Simulation summary

Co3Rb2F8 (C2/m, #12) was studied in r2SCAN+U, where its valence band effective density of states Nv at room temperature equals 4.1e+20 cm^-3, its energy separation to the next valence band of the same spin equals 0.03 eV and its energy distance to the opposite-spin VBM equals 0.69 eV. Cs2Ni3F8 (C2/m) was studied in r2SCAN+U, where its valence band effective density of states Nv at room temperature equals 1.3e+21 cm^-3, its energy separation to the next valence band of the same spin equals 0.11 eV and its energy distance to the opposite-spin VBM equals 0.12 eV. Within r2SCAN+rVV10, PuAc2Rb3Te6 (C2/m, #12) is found to have a valence band effective density of states Nv at room temperature of 1.2e+20 cm^-3, an energy separation to the next valence band of the same spin of 0.00 eV and an energy distance to the opposite-spin VBM of 0.43 eV. Within r2SCAN, Nb6YK2Cl18 (R-3, #148) is found to have a valence band effective density of states Nv at room temperature of 8.8e+20 cm^-3, an energy separation to the next valence band of the same spin of 0.81 eV and an energy distance to the opposite-spin VBM of 0.84 eV. C26H18Br4CuN4O2 (P-1, #2) was studied in r2SCAN+rVV10, where its valence band effective density of states Nv at room temperature equals 2.3e+20 cm^-3, its energy separation to the next valence band of the same spin equals 0.17 eV and its energy distance to the opposite-spin VBM equals 0.01 eV. pyrochlore ytterbium pyrogermanate was studied in r2SCAN, where its valence band effective density of states Nv at room temperature equals 1.4e+21 cm^-3, its energy separation to the next valence band of the same spin equals 0.00 eV and its energy distance to the opposite-spin VBM equals 0.33 eV. TcKRbF6 (P-31c, #163) was studied in r2SCAN, where its valence band effective density of states Nv at room temperature equals 1.6e+21 cm^-3, its energy separation to the next valence band of the same spin equals 0.00 eV and its energy distance to the opposite-spin VBM equals 2.65 eV. NbCs3Br7 (Cm, #8) was studied in r2SCAN+rVV10, where its valence band effective density of states Nv at room temperature equals 6.5e+20 cm^-3, its energy separation to the next valence band of the same spin equals 1.36 eV and its energy distance to the opposite-spin VBM equals 1.45 eV. europium hydride bromide (EuHBr) (P4/nmm, #129) was studied in r2SCAN, where its valence band effective density of states Nv at room temperature equals 5.4e+21 cm^-3, its energy separation to the next valence band of the same spin equals 0.00 eV and its energy distance to the opposite-spin VBM equals 2.93 eV. Within r2SCAN+U, Ta2Mn2Ba6Na2O17 (P-3m1, #164) is found to have a valence band effective density of states Nv at room temperature of 3e+20 cm^-3, an energy separation to the next valence band of the same spin of 0.00 eV and an energy distance to the opposite-spin VBM of 0.05 eV. VSrCsI6 (C2, #5) was studied in r2SCAN+U+rVV10, where its valence band effective density of states Nv at room temperature equals 1.8e+20 cm^-3, its energy separation to the next valence band of the same spin equals 0.01 eV and its energy distance to the opposite-spin VBM equals 0.10 eV. UCaTl2Se4 (P2/m, #10) was studied in r2SCAN+rVV10, where its valence band effective density of states Nv at room temperature equals 6.9e+19 cm^-3, its energy separation to the next valence band of the same spin equals 0.29 eV and its energy distance to the opposite-spin VBM equals 0.33 eV.